Calculated properties

Within PBEsol+DMFT, hexagonal Ge₃Mn₅ (P6₃/mcm, hexagonal) (biaxially strained by -2.4% in the (0001) plane) is found to have a largest paramagnetic-state d-shell local moment at long times of 2.582 Bohr magnetons and a largest equal-time local magnetic moment of any d shell of 3.013 Bohr magnetons.
MnRu4Sn3 (I4/mmm) was studied in PBEsol, where its polycrystalline P-wave velocity equals 5.465 km/s, its shear sound speed (polycrystalline) equals 2.889 km/s and its Debye temperature ΘD from the average sound velocity equals 386.2 K.